Computed values

gas-phase dissociative electron attachment e⁻ + GaMe2(OSiMe3) → GaMe(OSiMe3) + CH3⁻
functional: B2GP-PLYP-D3(BJ)//ωB97X-D3(BJ)
remark: not checked against measurements
thermochemical threshold E_th(0 K): 3.18 eV

NiAl intermetallic (Pm-3m), Co-on-Al substitution
functional: DFT-r2SCAN
relaxation volume V_rel calculated with a supercell of 216 lattice sites: -1.1 Å³
minimum interatomic distance between the defect atom and Ni: 2.48 Å
QTAIM charge of the Co defect atom: 0.15 e
Co defect site moment along the supercell's total magnetic moment: 1.95 μ_B

amorphous indium gallium zinc oxide with an atomic ratio of In:Ga:Zn = 2:2:1, O atom (bonded to 2 Ga and 1 Zn at 1.81 to 1.99 Å), defect-free, quenched sample 8
functional: LAK on r²SCAN geometries
remark: such values missed their lab check; a learned potential made the glass
¹⁷O quadrupolar coupling constant C_Q: 4.67 MHz

gaseous Fe(O2CH), name: (formato)iron
functional: CCSD(T)//ωB97X-D3(BJ)
remark: not checked against measurements
negative-ion vertical detachment energy: 1.45 eV

a-SiO2 with a surface OH coverage of 4.1 per nm², trichloro(cyclopentadienyl)hafnium adsorbed on a full inhibitor layer of (dimethylamino)trimethylsilane (bound by SiMe3(NMe2) + H* → SiC3H9* + C2H7N; 2.8 per nm²), 1.45 nm² cell
functional: optB88-vdW//r²SCAN+rVV10
remark: not checked against measurements; one patch of a glass that a learned potential made; the slab has a lower form
energy change on adsorption of the intact molecule (negative if bound): -0.76 eV

a parallel bilayer of MoSi2N4 sliding from AbBcBbA BcCaCcB to AbBcBbA CaAbAaC stacking, sites lettered from the bottom, anions in capitals
functional: rev-vdW-DF2
remark: not checked against measurements
in-plane lattice constant held at the single-layer value: 2.903 Å
change in the potential step ΔV = V(vacuum above) − V(vacuum below): -271.8 mV
switchable out-of-plane polarization P_2D (half the absolute change in dipole per area): 1.203 pC/m
2D elastic stiffness c11 (single layer): 538.8 N/m
2D elastic stiffness c12 (single layer): 154.8 N/m

a-Al2O3 with a surface OH coverage of 7.2 per nm², reaction butanal → butanal* (bound by its C and its O), 1.11 nm² cell
functional: HSE06-D3(BJ)//r²SCAN+rVV10
remark: r2SCAN+rVV10 missed its lab check on barriers; includes a surface proton's move; one patch of a glass that a learned potential made; the slab has a lower form
activation energy from the adsorbed state: 0.58 eV

Ag5 cluster on W(110), lowest form found, unreacted with the surface
functional: r²SCAN+rVV10
remark: this method missed its lab check
cluster binding energy per atom vs. separated adatoms on the surface (positive = bound): 0.12 eV
adatom detachment energy (one atom, final state an isolated adatom): 0.18 eV
formation energy per atom with respect to bulk metal: -0.11 eV
binding energy per atom relative to free atoms (positive = bound): 3.29 eV
energy required to break up into separate 3- and 2-atom clusters on the surface: 0.26 eV

m-ZrO2, O vacancy, charge 0, on the O site with 4 Zr at 2.15 to 2.27 Å, atom: O with 4 Zr at 2.12 to 2.34 Å, 2.5 Å from the defect
functional: DFT-r2SCAN
remark: the vacancy's electrons may be shared out unevenly
ground-state partial charge on oxygen from Bader analysis: -1.38 e
shift in the QTAIM atomic charge of O from its value in the defect-free crystal: -0.02 e

monoclinic HfO2 (P21/c), pair made of a Zr-on-Hf substitution and an O vacancy, on the O site with 4 Hf neighbours at a mean 2.20 Å, net spin 0 μB at charge 0 and 1 μB at charge -1
functional: DFT-HSE06
(0/-1) charge transition level above the VBM: 5.17 eV
(0/-1) charge transition level below the CBM: 0.55 eV

CH3NH2* → CH2NH2* + H* on Si-terminated TiSi(210) (b < c < a)
functional: optB88-vdW//rev-vdW-DF2
remark: the same calculation in rev-vdW-DF2 missed its lab check
transition-state energy relative to the adsorbed reactant: 1.31 eV
TS energy vs. gas-phase reactant: -0.10 eV

gas-phase reaction NbBr4 → NbBr3 + Br
functional: r²SCAN+rVV10//PBE0-D3(BJ)
remark: not checked against measurements
ΔH_r(T = 298 K): 356.1 kJ/mol

Si, pair made of substitutional Ge and a N interstitial, charge 0, spin 1/2, about Cs symmetry, nucleus: Ge with 4 Si at 2.41 to 2.49 Å, part of the defect, 3.98 Å from the atom with the most spin
functional: DFT-HSE06
remark: the isotropic part lacks core polarization
isotropic component of the germanium-73 hyperfine tensor: 0.01 MHz
uniaxial part (A∥ − A_iso)/2 of the Ge-73 hyperfine tensor: 0.04 MHz

(111)-oriented germanium in which every top surface atom carries one H atom, etch step (*Ge)3GeH + H2O(g) → (*Ge)2GeH(OH) + *GeH (H2O breaking the Ge-Ge back bond), 1.25 nm² cell
functional: RPBE//r²SCAN+rVV10
remark: not checked against measurements
adsorption energy of the pre-reaction complex (negative if exothermic): 0.06 eV
reaction energy from separated reactants to product: 1.34 eV

V single atom on a free-standing 1H-MoS2 monolayer with a single O-for-S substitution in the top S layer
functional: r²SCAN+rVV10
remark: this method missed its lab check
E_bind at the most favourable binding site, free-atom reference, positive when bound: 2.66 eV
penetration transition-state energy vs. free atom: -0.18 eV
energy relative to bulk V at its deepest site: 2.25 eV
energy relative to bulk V at the transition state for passing through: 4.73 eV
ΔE at the most stable site, relative to an adatom on the defect-free sheet: -0.22 eV
energy relative to an adatom on the pristine sheet at the transition state for passing through: 2.26 eV

molybdenum nickel phosphide (MoNiP2) (P63/mmc), r2SCAN structure
functional: HSE06 + Boltzmann transport with a constant mean free path
remark: the same calculation in r2SCAN missed its lab check; the mean Hall coefficient's sign depends on the scattering that is assumed
ordinary R_H at 295 K (H ∥ a, low-field limit, negative if electron-like): 3.37 ×10⁻¹⁰ m³/C
ordinary Hall resistivity per unit field ρ_H/B at 295 K for weak B along c (negative for electron-like conduction): -13.1 ×10⁻¹⁰ m³/C
direction-averaged ordinary low-field Hall coefficient R_H at 295 K (negative for electrons): -2.12 ×10⁻¹⁰ m³/C